{"compound": "F-43m CdS(110) on P63/mmc MoSe2(0001)", "method": "r2SCAN+rVV10", "work of separation [J/m²]": 0.27, "shortest distance across [Å]": 3.37, "interface dipole [eV]": 0.22}
{"compound": "tetragonal Nb3B2(100)/trigonal silica(10-10)", "method": "r2SCAN+rVV10 with HSE06 band edges", "remark": "this method failed a lab check: a barrier's change between two metals on one substrate", "electron barrier [eV]": 3.25, "hole barrier [eV]": 4.62}
{"compound": "orthorhombic dinickel silicide (001)/cubic gadolinium gallium garnet (110)", "method": "r2SCAN+rVV10 with HSE06 band edges", "remark": "this method failed a lab check: a barrier's change between two metals on one substrate; 4f levels left out", "electron barrier [eV]": 1.47, "hole barrier [eV]": 3.73}
{"compound": "epitaxial strontium titanate/germanium(100) interface, with 4 added O atoms", "method": "r2SCAN+rVV10", "remark": "not checked against measurements", "electronic permittivity of the film along the normal": 5.45}
{"compound": "gallium phosphide (100) covered by tantalum", "method": "r2SCAN", "interface energy [J/m²]": -0.67}
{"compound": "Pm-3m Ba3SnO(111) on P21/c BaO2H2(001)", "method": "r2SCAN+rVV10 with HSE06 band edges", "remark": "this method failed a lab check: a barrier's change between two metals on one substrate", "electron barrier [eV]": 2.01, "hole barrier [eV]": 4.47}
{"compound": "orthorhombic copper monotelluride (001)/indium monoselenide (0001) [P-6m2] interface", "method": "r2SCAN+rVV10", "shortest distance across [Å]": 3.68, "interface dipole [eV]": -0.15}
{"compound": "silicon(111) covered by hafnium disilicide, with Se segregation", "method": "r2SCAN with HSE06 band edges", "remark": "this method failed its lab check", "electron barrier [eV]": 0.37, "hole barrier [eV]": 0.75}
{"compound": "cadmium telluride/indium antimonide heterojunction grown on CdTe(110)", "method": "HSE06 + SOC", "remark": "this method failed a lab check: barrier for electrons", "electron barrier from the first layer into the second [eV]": -0.482}
{"compound": "orthorhombic Zr2Se(100)/tetragonal SrZnF4(112) interface", "method": "r2SCAN+rVV10", "remark": "this method failed a lab check: work of separation", "work of separation [J/m²]": 1.08}
{"compound": "tetragonal bismuth oxychloride (001)/tetragonal molybdenum dioxide (100) interface", "method": "r2SCAN+rVV10", "remark": "this method missed its lab check", "electronic permittivity of the film along the normal": 4.76}
{"compound": "diamond(111) covered by PdCoO2", "method": "r2SCAN", "interface energy [J/m²]": 2.71}
{"compound": "zinc oxide (000-1) covered by ScRh3", "method": "r2SCAN with HSE06 band edges", "remark": "this method failed its lab check", "electron barrier [eV]": -0.32, "hole barrier [eV]": 2.82}
{"compound": "orthorhombic Sr2In2O5(100)/rhombohedral KYS2(10-14) interface", "method": "r2SCAN+rVV10 with HSE06 band edges", "valence offset (film less substrate) [eV]": -0.28, "conduction offset (film less substrate) [eV]": -1.23}
{"compound": "cubic barium fluoride (110)/cubic iron monosilicide (110) interface", "method": "r2SCAN+rVV10 with HSE06 band edges", "valence offset (film less substrate) [eV]": -4.99, "conduction offset (film less substrate) [eV]": 2.39}
{"compound": "silicon(110) covered by Lu3Si5, with Sb segregation", "method": "r2SCAN", "interface energy [J/m²]": 0.67}
{"compound": "crystalline TiN on amorphous ZrO2 with 2 O/nm² between them", "method": "r2SCAN with HSE06 band edges", "remark": "a learned potential made the glass; doubtful", "hole barrier [eV]": 3.734}
{"compound": "largely disordered CaW on amorphous HfO2 with 4.5 O/nm² between them", "method": "r2SCAN", "remark": "a learned potential made the glass; this method failed its lab check", "effective work function [eV]": 3.246}
{"compound": "germanium(111) covered by Zr6FeAl2", "method": "r2SCAN with HSE06 band edges", "remark": "this method failed its lab check", "electron barrier [eV]": 0.47, "hole barrier [eV]": 0.18}
{"compound": "ZnSe0.125Te0.875/InAs on InAs(110)", "method": "HSE06 + SOC", "hole barrier from the first layer into the second [eV]": -0.160, "theoretical first layer's gap [eV]": 1.796, "theoretical second layer's gap [eV]": 0.300}
{"compound": "hexagonal zirconium monotelluride (10-11)/hexagonal MgMoN2(0001) interface", "method": "r2SCAN+rVV10", "shortest distance across [Å]": 2.96, "interface dipole [eV]": -0.30}
{"compound": "cubic YRh2(110)/cubic titanium cobalt antimonide (110) interface", "method": "r2SCAN+rVV10", "remark": "this method failed a lab check: work of separation", "work of separation [J/m²]": 3.29}
{"compound": "hexagonal nickel antimonide (0001)/tetragonal thallium indium ditelluride (211) interface", "method": "r2SCAN+rVV10", "shortest distance across [Å]": 2.44, "interface dipole [eV]": 0.29}
{"compound": "Si0.5Zr0.5O1.71N0.19/4H-SiC insulator-semiconductor interface", "method": "dielectric-dependent PBE0", "remark": "a learned potential made the glass", "theoretical insulator gap [eV]": 6.069}
{"compound": "gallium antimonide (110) covered by titanium", "method": "r2SCAN with HSE06 band edges", "remark": "this method failed a lab check: a barrier's change between two contacts on one III–V crystal; this method failed a lab check: a barrier's change between two nitrides or other such compounds on Si or Ge", "electron barrier [eV]": 0.25, "hole barrier [eV]": 0.29}
{"compound": "titanium dioxide (001) (brookite type)–molybdenum(110) interface", "method": "r2SCAN+rVV10", "spacing [Å]": 1.75}
{"compound": "cubic barium oxide (100)/rhombohedral thorium(IV) nitride (0001) interface", "method": "r2SCAN+rVV10", "work of separation [J/m²]": 0.79, "shortest distance across [Å]": 2.24, "interface dipole [eV]": -2.03}
{"compound": "cubic cesium chloride (110)/trigonal germanium nitride (10-10) interface", "method": "r2SCAN+rVV10", "work of separation [J/m²]": 1.01, "shortest distance across [Å]": 2.23, "interface dipole [eV]": -1.69}
{"compound": "tetragonal NbIr(101)/hexagonal MgMoN2(0001) interface", "method": "r2SCAN+rVV10", "shortest distance across [Å]": 2.68, "interface dipole [eV]": 0.94}
{"compound": "Cu(111) on BN(0001) (layered boron nitride structure)", "measured": "Cu on BN (cubic): work of adhesion 0.127 J/m² (polycrystal, liquid metal, high pressure high temperature contact, from solidified droplets, wetting angle)", "method": "r2SCAN+rVV10", "remark": "this method failed its lab check", "work of separation [J/m²]": 0.43, "work of adhesion (at most twice the metal's surface energy) [J/m²]": 0.43, "contact angle [degrees]": 140}
{"compound": "hexagonal manganese bismuth (10-10)/monoclinic arsenic triselenide (010) interface", "method": "r2SCAN+rVV10", "shortest distance across [Å]": 2.38, "interface dipole [eV]": -0.63}
{"compound": "NiSi2 on Si(111)", "measured": "NiSi2 on Si: Schottky barrier for electrons 0.65 eV (single crystal, film, (111) face, n-type Si, type-A epitaxial interface, flat-band), Schottky barrier for holes 0.33 eV (single crystal, film, (111) face, p-type, epitaxial type B, 7-fold interface)", "method": "r2SCAN with HSE06 band edges", "remark": "this method failed its lab check", "electron barrier [eV]": 0.61, "hole barrier [eV]": 0.51}